Simulation summary

PdTl2Cl4 (space group P4/mmm)
functional: r²SCAN+rVV10
band gap pressure coefficient: -228 meV/GPa
calculated derivative of the band gap with respect to ln V: 4.45 eV
calculated a_V (lowest direct gap): 2.23 eV
bulk modulus: 19.5 GPa

Pt2PdF9 (space group C2)
functional: r²SCAN shifted to the HSE06 gap
long-wavelength index of refraction: 2.68
high-frequency dielectric constant: 7.21
n(589 nm): 3.20
long-wavelength refractive-index anisotropy: 0.433
birefringence (λ = 589 nm): 2.738
E_onset (direct absorption, α = 1/μm): 1.11 eV

Hf2N2Se (space group P6_3/mmc)
functional: r2SCAN
DOS effective mass m_d* of the conduction band: 0.72 m0
effective density of states for electrons at T = 300 K: 1.5e+19 cm^-3
energy separation to the next conduction band: 0.43 eV
valence-band hole effective mass: 0.46 m0
m_h* (DOS): 0.47 m0
valence-band effective DOS at 300 K: 8.1e+18 cm^-3

Sn3Y2Pb3S12 (space group Pmc2_1)
functional: HSE06
calculated band gap: 1.39 eV

ordered Na0.2Li0.8Cl (space group C2/m)
functional: r2SCAN
DOS effective mass m_d* of the conduction band: 0.47 m0
effective density of states for electrons at T = 300 K: 8e+18 cm^-3
energy separation to the next conduction band: 1.31 eV
valence-band hole effective mass: 2.2 m0
m_h* (DOS): 7.9 m0
valence-band effective DOS at 300 K: 5.6e+20 cm^-3

ZnAgNiLa2 (space group P2_1/m)
functional: r2SCAN
bulk resistivity times mean free path along the axis where the product is largest: 29.4 ×10⁻¹⁶ Ω m²

Ba2Pd4InBi3 (space group P-4m2)
functional: r²SCAN+rVV10
density of states at the Fermi energy including spin-orbit interaction: 0.58 per eV per atom

Hf8C4N (space group R-3m)
functional: r2SCAN
Hf 5d electron count per atom (filled states): 2.8
mean energy of the filled hafnium 5d states measured from the Fermi level: -2.86 eV
C 2p electron count per atom (filled states): 3.3
mean energy of the filled carbon 2p states measured from the Fermi level: -3.70 eV
N 2p electron count per atom (filled states): 4.2
mean energy of the filled nitrogen 2p states measured from the Fermi level: -4.84 eV

Al6PtSi2 (space group P-62m)
functional: r2SCAN
mean Pt Bader volume: 35.9 Å^3
mean Al Bader volume: 8.6 Å^3
mean Si Bader volume: 28.6 Å^3

Bi6Sn2Sr5 (space group Pbam)
functional: r²SCAN+rVV10
Sn 5s electron count per atom (filled states): 1.5
mean energy of the filled tin 5s states measured from the Fermi level: -7.63 eV
Sn 5p electron count per atom (filled states): 2.6
Bi 6s electron count per atom (filled states): 1.8
mean energy of the filled bismuth 6s states measured from the Fermi level: -10.72 eV
Bi 6p electron count per atom (filled states): 4.2

Hf5Y (space group P-62m)
functional: r2SCAN
unscreened Drude plasma energy: 3.24 eV
minimum Drude plasma frequency over polarization directions: 2.82 eV
lowest plasmon excitation energy: 8.65 eV
solar absorptance α_s (opaque): 43 %
visible transmittance T_vis at a film thickness of 10 nm: 20 %
hyperbolic bandwidth: 0.00 eV

Fe8VTi3 (space group R3m)
functional: r2SCAN
bulk resistivity times mean free path along the axis where the product is largest: 13.3 ×10⁻¹⁶ Ω m²
spin polarisation of the current: 55 %

Pb3PtBa (space group I4mm)
functional: r2SCAN
bulk resistivity times mean free path along the axis where the product is largest: 29.6 ×10⁻¹⁶ Ω m²

Mo6RuGa (space group Pm-3)
functional: r2SCAN
Mo-site V_zz: -6.41 ×10²¹ V/m²
(V_xx − V_yy)/V_zz at the Mo site: 0.71
unsigned quadrupole coupling constant (QCC) of Mo: 3.41 MHz
highest ν_NQR(Mo): 0.945 MHz
Ru-site V_zz: 0.00 ×10²¹ V/m²
Ga-site V_zz: 0.00 ×10²¹ V/m²

HgSO4·3H2O (space group Cc)
functional: r²SCAN+rVV10
average Hg Bader charge: 1.24 e
average H Bader charge: 0.65 e
average S Bader charge: 4.07 e
average O Bader charge: -1.31 e

Ga2SrGeO6 (space group C2/c)
functional: r2SCAN
DOS effective mass m_d* of the conduction band: 0.38 m0
effective density of states for electrons at T = 300 K: 5.8e+18 cm^-3
energy separation to the next conduction band: 2.28 eV
valence-band hole effective mass: 3.7 m0
m_h* (DOS): 3.6 m0
valence-band effective DOS at 300 K: 1.7e+20 cm^-3